First-principles data

Formula	Symmetry	System	Functional	Remark	Result
adsorbed layer of NH2 on Al-terminated NiAl(100)	-	in-plane cell area 1.0 nm²	rev-vdW-DF2	-	surface work function at 8.0 adsorbates/nm² 2.73 eV; mean Bader charge per adsorbate at 8.0 per nm² -0.86 e; surface work function at 10.0 adsorbates/nm² 2.82 eV; mean Bader charge per adsorbate at 10.0 per nm² -0.84 e; surface work function at 12.1 adsorbates/nm² 2.64 eV; mean Bader charge per adsorbate at 12.1 per nm² -0.85 e
Cu2Al3	No. 164	freestanding nanowire (growth direction [10-10], diameter 0.62 nm), 15 atoms per unit cell, composition Al9Cu6	RPBE on rescaled r²SCAN geometries	this method missed its lab check on elements' work functions; run without spin, though it may be magnetic	Φ 4.23 eV